DFT results

rev-vdW-DF2 run on V2Cu in Fmmm finished: mean density of states in a window of roughly ±0.2 eV centred on EF = 0.840 states/eV per atom, mean Fermi speed = 3.291 10⁵ m/s
HSE03+SOC run on HfTiCSb in P-6m2 finished: mean density of states in a window of roughly ±0.2 eV centred on EF = 0.482 states/eV per atom
DFT-LDA run on Ti3MnFe2 in P4/mmm, at 4 GPa finished: mean density of states in a window of roughly ±0.2 eV centred on EF = 0.747 states/eV per atom, largest local magnetic moment (spin contribution) = 0.001 Bohr magnetons
HSE06 hybrid DFT run on TiAg2 in Cmcm, on the lattice of TiCu2 finished: mean density of states in a window of roughly ±0.2 eV centred on EF = 0.172 states/eV per atom
OFR2 run on Ca2Au2AsSb in P3m1 finished: mean density of states in a window of roughly ±0.2 eV centred on EF = 0.066 states/eV per atom
rev-vdW-DF2 run on Hf3Te5Se in R3 finished: mean density of states in a window of roughly ±0.2 eV centred on EF = 0.214 states/eV per atom
DFT-LDA run on Hf3CB2 in I4/mmm finished: mean density of states in a window of roughly ±0.2 eV centred on EF = 0.417 states/eV per atom
LAK run on MgZr2Rh in P4mm, at 3 GPa finished: mean density of states in a window of roughly ±0.2 eV centred on EF = 0.463 states/eV per atom, mean Fermi speed = 4.131 10⁵ m/s
r²SCAN+SOC run on LaLuZrGa2 in I-4m2, at 4 GPa finished: mean density of states in a window of roughly ±0.2 eV centred on EF = 0.941 states/eV per atom
SCAN run on MnGa in P2_13, at 15 GPa finished: mean density of states in a window of roughly ±0.2 eV centred on EF = 0.551 states/eV per atom, spin polarisation near the Fermi level = -45.70 %, largest local magnetic moment (spin contribution) = 3.055 Bohr magnetons
MS0 run on OsIr7 in Fm-3m finished: mean density of states in a window of roughly ±0.2 eV centred on EF = 0.787 states/eV per atom
WC run on PdCuMg2 in P4/mmm (remark: doubtful) finished: mean density of states in a window of roughly ±0.2 eV centred on EF = 0.307 states/eV per atom, mean Fermi speed = 9.262 10⁵ m/s
GGA-PBEsol run on HfTaWMo in Pm finished: mean density of states in a window of roughly ±0.2 eV centred on EF = 0.967 states/eV per atom, mean Fermi speed = 4.417 10⁵ m/s, GH = 66.34 GPa, polycrystalline Young's modulus (Hill) = 180.1 GPa, free-carrier plasma energy averaged over all directions = 6.382 eV, orientationally averaged ρλ figure of merit = 6.975 10⁻¹⁶ Ω m²
revTPSS run on NbW3Ru2C3 in P3m1 finished: mean density of states in a window of roughly ±0.2 eV centred on EF = 0.635 states/eV per atom
r2SCAN meta-GGA run on Ti2VMo2 in R-3m finished: mean density of states in a window of roughly ±0.2 eV centred on EF = 1.228 states/eV per atom, free-carrier plasma energy averaged over all directions = 4.525 eV, ab-plane unscreened plasma frequency = 4.472 eV, ωp ∥ c = 4.630 eV, orientationally averaged ρλ figure of merit = 7.666 10⁻¹⁶ Ω m², ρλ perpendicular to the c-axis = 7.717 10⁻¹⁶ Ω m²
GGA-PBEsol run on GaIn2Sb3 in P3m1 finished: mean density of states in a window of roughly ±0.2 eV centred on EF = 0.043 states/eV per atom, GH = 22.70 GPa, polycrystalline Young's modulus (Hill) = 58.31 GPa, C11 = 78.26 GPa, C12 = 29.57 GPa, C13 = 25.78 GPa
r²SCAN+SOC run on Ti3Ir2AuGa2Al in Amm2 finished: mean density of states in a window of roughly ±0.2 eV centred on EF = 0.436 states/eV per atom
r2SCAN meta-GGA run on Sc2TeS in R3m finished: mean density of states in a window of roughly ±0.2 eV centred on EF = 0.224 states/eV per atom, mean Fermi speed = 2.818 10⁵ m/s
PBEsol+SOC run on MnAu2 in Immm, on the lattice of MnPt2 finished: mean density of states in a window of roughly ±0.2 eV centred on EF = 0.466 states/eV per atom, largest local magnetic moment (spin contribution) = 3.643 Bohr magnetons, maximum magnitude of the site-projected orbital moment = 0.018 Bohr magnetons; vs experiment: unstrained MnAu2 (tetragonal, I4/mmm): ordered moment = 3.04 μB (for Mn, 290 K)
HISS run on MgMoRh2 in P4/mmm finished: mean density of states in a window of roughly ±0.2 eV centred on EF = 0.506 states/eV per atom
GGA-PBEsol run on Hg5S4Se in I4/mmm, on the lattice of Pb5S4Se finished: mean density of states in a window of roughly ±0.2 eV centred on EF = 0.690 states/eV per atom
GGA-PBEsol run on TaCuGe2 in P4/nmm finished: mean density of states in a window of roughly ±0.2 eV centred on EF = 0.256 states/eV per atom, GH = 82.12 GPa, polycrystalline Young's modulus (Hill) = 211.0 GPa, C11 = 256.1 GPa, C12 = 135.2 GPa, C13 = 114.2 GPa
GGA-PBEsol run on Au7Zn in Fm-3m finished: mean density of states in a window of roughly ±0.2 eV centred on EF = 0.316 states/eV per atom
r2SCAN meta-GGA run on CaLaIn4 in Imm2, -1% uniaxial strain along [100] finished: mean density of states in a window of roughly ±0.2 eV centred on EF = 0.502 states/eV per atom, strain energy = 0.574 meV atom⁻¹, uniaxial stress σ (positive in tension) = -0.724 GPa
r²SCAN+SOC run on AuSi in Immm, on the lattice of CuSi finished: mean density of states in a window of roughly ±0.2 eV centred on EF = 0.170 states/eV per atom, mean Fermi speed = 8.901 10⁵ m/s
r2SCAN meta-GGA run on BaCaAuGa in R3m, on the lattice of BaCaIrGa finished: mean density of states in a window of roughly ±0.2 eV centred on EF = 0.792 states/eV per atom, free-carrier plasma energy averaged over all directions = 2.843 eV, ab-plane unscreened plasma frequency = 3.132 eV, ωp ∥ c = 2.152 eV, orientationally averaged ρλ figure of merit = 24.89 10⁻¹⁶ Ω m², ρλ perpendicular to the c-axis = 23.72 10⁻¹⁶ Ω m²
GGA-PBEsol run on AlBAsSb in R3m (remark: doubtful: the cell's symmetry or starting geometry may have kept it from a lower structure) finished: mean density of states in a window of roughly ±0.2 eV centred on EF = 0.270 states/eV per atom, mean Fermi speed = 4.751 10⁵ m/s
DFT-LDA run on Pd5Al in P4/mmm finished: mean density of states in a window of roughly ±0.2 eV centred on EF = 1.143 states/eV per atom
GGA-PBEsol run on IrPt2 in Immm finished: mean density of states in a window of roughly ±0.2 eV centred on EF = 1.629 states/eV per atom, mean Fermi speed = 3.765 10⁵ m/s
MS-PBEl run on Pb2Ge3C in Imm2, on the lattice of Sn2Ge3C (remark: doubtful) finished: mean density of states in a window of roughly ±0.2 eV centred on EF = 0.177 states/eV per atom
MS-B86bl run on Zn2Ge in Fm-3m finished: mean density of states in a window of roughly ±0.2 eV centred on EF = 0.212 states/eV per atom, mean Fermi speed = 10.56 10⁵ m/s
HSE06 hybrid DFT run on Zr2CO in R-3m, -1% uniaxial strain along [0001] finished: mean density of states in a window of roughly ±0.2 eV centred on EF = 0.230 states/eV per atom, mean Fermi speed = 7.659 10⁵ m/s, strain energy = 1.227 meV atom⁻¹, uniaxial stress σ (positive in tension) = -2.965 GPa